Computed values

ErGa3 (space group Pm-3m)
functional: r²SCAN
C11: 131 GPa
C12: 49.4 GPa
C44: 41.0 GPa

Sr11Ru4O24 (space group I4_1/a)
functional: r²SCAN
C11: 181 GPa
C12: 78.8 GPa
C13: 64.0 GPa
C33: 148 GPa
C44: 45.6 GPa
C66: 49.4 GPa

Ti2NbS6 (space group C2/m)
functional: r²SCAN+rVV10
C44: 40.2 GPa
C55: 42.1 GPa
C66: 28.4 GPa
C15: 18.1 GPa
C25: 10.4 GPa
C35: 37.7 GPa

Li2C2O4 (space group P2_1/c)
functional: r²SCAN
C46: 0.4 GPa